Computed values

B2 YAu (Pm-3m), (111) surface by GGA-PBE => workfunction 3.11 eV
CuAl2-type Mo2B (101) by GGA-PBE => workfunction 4.05 eV
monoclinic OsPS (100) (P21/c, No. 14) by r2SCAN meta-GGA => workfunction 4.98 eV
tetragonal ThNiSi (110) (I41md, No. 109), NM calculation by r²SCAN+rVV10 => workfunction 3.61 eV
tetragonal K2Cu3Se3 (001) (P4/nmm, No. 129) by GGA-PBE => workfunction 1.63 eV
ThSiS (I4/mmm), (001) surface by r²SCAN+rVV10 => workfunction 4.21 eV
tetragonal Mg10Pd9Au2 (112) (I4/mmm, No. 139) by r2SCAN meta-GGA => workfunction 4.20 eV
orthorhombic CaPtZn (112) (Pnma, No. 62) by r2SCAN meta-GGA => workfunction 3.48 eV
orthorhombic RhPtGe (110) (Pnma, No. 62) by r2SCAN meta-GGA => workfunction 4.77 eV
orthorhombic Ba2AgGe (001) (Pmmn, No. 59) by GGA-PBE => workfunction 2.06 eV
ScGe (Cmcm), (010) surface by r2SCAN meta-GGA => workfunction 2.78 eV
tetragonal LiScC (001) (P4/nmm, No. 129) by r2SCAN meta-GGA => workfunction 3.46 eV
ScMoRu2 (Fm-3m), (111) surface by r²SCAN+rVV10 => workfunction 3.39 eV
monoclinic Pt11Bi (001) (C2/m, No. 12) by r²SCAN+rVV10 => workfunction 4.37 eV
ScZr2W6 (P-3m1), (0001) surface, another cut by GGA-PBE => workfunction 2.99 eV
tetragonal IrB2 (103) (I4/mmm, No. 139) by r²SCAN+rVV10 => workfunction 4.67 eV
LaNiSi2 (Cmcm), (001) surface, no spin by r2SCAN meta-GGA => workfunction 3.73 eV
orthorhombic La2YIr3Sn3 (010) (Amm2, No. 38) by GGA-PBE => workfunction 2.89 eV
orthorhombic PdGeP (013) (Pbca, No. 61) by r²SCAN+rVV10 => workfunction 4.80 eV
cubic Ir3Ge7 (211) (Im-3m, No. 229) by r2SCAN meta-GGA => workfunction 4.71 eV
tetragonal CaAgAs (001) (P4/nmm, No. 129) by r2SCAN meta-GGA => workfunction 2.22 eV
tetragonal ZrGa2Al (110) (I-4m2, No. 119) by r2SCAN meta-GGA => workfunction 4.14 eV
tetragonal SrNi2Sb2 (001) (I4/mmm, No. 139), NM calculation by r²SCAN+rVV10 => workfunction 2.48 eV
GaZrSe (Pnma), (103) surface by r²SCAN+rVV10 => workfunction 4.22 eV
triclinic Cs7Li2Si2O8 (010) (P-1, No. 2) by GGA-PBE => workfunction 1.43 eV
orthorhombic DyNiGe2 (111) (Cmcm, No. 63), NM calculation by r2SCAN meta-GGA => workfunction 3.96 eV
Heusler Ru2TiSi (100) by r²SCAN+rVV10 => workfunction 3.59 eV
tetragonal ThNbRh (001) (P4/nmm, No. 129) by r²SCAN+rVV10 => workfunction 2.85 eV
RbTa2AsS2 (P63/mmc), (0001) surface by r²SCAN+rVV10 => workfunction 2.45 eV
cubic Ta2MoSn (311) (Fm-3m, No. 225) by r²SCAN+rVV10 => workfunction 4.47 eV
hexagonal La3TiSb5 (11-22) (P63/mcm, No. 193) by r²SCAN+rVV10 => workfunction 4.06 eV
hexagonal SrHfS2 (10-10) (P63/mmc, No. 194) by r2SCAN meta-GGA => workfunction 2.54 eV